{"formula": "Cr3Zr2Si", "sg": "#194", "xc": "DFT (LDA)", "DOS near EF (about ±0.4 eV) [states/eV per atom]": 0.912}
{"formula": "AlPdPtMg", "sg": "#216", "case": "(110) slab, 13.1 Å thin film", "xc": "HISS", "calculated band gap [eV]": 0.00}
{"formula": "GaCuV2", "sg": "#11", "xc": "r²SCAN+rVV10", "cell volume per atom [A^3/atom]": 13.0}
{"formula": "Y2CBr2", "sg": "#166", "xc": "rVV10", "remark": "doubtful", "hole conductivity effective mass (directional harmonic mean) [m₀]": 0.852}
{"formula": "MoW2Se3STe2", "sg": "#8", "xc": "HSE06+D3", "average bond length from S to its 3 closest atoms [Å]": 2.403, "average bond length from Se to its 3 closest atoms [Å]": 2.520}
{"formula": "Sr3SiO5", "sg": "#130", "xc": "PBEsol+D3(BJ)", "calculated largest energy gap near the Fermi level [eV]": 3.818, "calculated HOMO-LUMO gap [eV]": 3.818}
{"formula": "MoYO3", "sg": "#62", "case": "(001) slab, 10.4 Å thin film", "xc": "DFT (LDA)", "remark": "not the ground state; doubtful", "vacuum work function [eV]": 3.18}
{"formula": "Au8PdMg2", "sg": "#12", "case": "(110) slab, 7.8 Å thin film", "xc": "EAM (force field)", "E_surf [J m-2]": 1.01}